DFT results

Mg2Rh5B2Ge (#127); HISS; density of states within about 0.4 eV of the Fermi energy 0.129 states/eV per atom